Computed values

zircon (ZrSiO<sub>4</sub>), Al-vacancy pair (Al<sub>Si</sub>–Vac<sub>O</sub>), lowest formation energy configuration for each q | hybrid DFT (HSE06) (remark: the supercell may bias an open shell's anisotropy; it may have changed its form; not checked against measurements) | (+2/+1) charge transition level above the VBM at +2% biaxial strain in the (001) plane 0.793 eV
theta-Al<sub>2</sub>O<sub>3</sub>, Mg-Mg pair (Mg<sub>Al</sub>–Mg<sub>Al</sub>), lowest formation energy configuration for each q | hybrid DFT (HSE06) (remark: the pair may not be bound; the supercell may bias an open shell's anisotropy; a charge isn't stable at this strain; not checked against measurements) | (0/-1) charge transition level above the VBM at +2% biaxial strain in the (001) plane 0.710 eV